Calculations on SrPdCuGe2 (I-4m2) (at 8 GPa) with HSE06 (remark: without LO-TO splitting) yield an ω$_{max}$(Γ) of 237 cm⁻¹.

Calculations on NaGaSe$_2$ (P$\bar{3}$m1, no. 164) with PET-OMat-S (machine-learned potential) (remark: without LO-TO splitting) yield an ω$_{max}$(Γ) of 237 cm⁻¹.

With rVV10, we obtain for AsSeCl (P3m1) (remark: without LO-TO splitting) an ω$_{max}$(Γ) of 261 cm⁻¹.

With MACE-MPA-0 (machine-learned potential), we obtain for ZrCuGa2 (P4/nmm) (remark: without LO-TO splitting) an ω$_{max}$(Γ) of 216 cm⁻¹.

Calculations on HSbS$_2$ (C2/m, no. 12) with HSE06+D3(BJ) (remark: without LO-TO splitting) yield an ω$_{max}$(Γ) of 2623 cm⁻¹.

With PBEsol, we obtain for CaYAuAg (F$\bar{4}$3m, no. 216) (remark: without LO-TO splitting) an ω$_{max}$(Γ) of 200 cm⁻¹.

With PET-OMAD-S (machine-learned potential), we obtain for InGa$_5$Sb$_6$ (P31m, no. 157) (remark: without LO-TO splitting) an ω$_{max}$(Γ) of 215 cm⁻¹.

With r2SCAN, we obtain for Mo$_2$C (P$\bar{3}$1m, no. 162) (remark: without LO-TO splitting) an ω$_{max}$(Γ) of 668 cm⁻¹.